{"formula": "cubic KLaTi2O6", "sg": "Fm-3m, no. 225", "xc": "GGA-PBE", "remark": "doubtful", "hole effective mass (harmonic mean over directions) [m_e]": 1.265}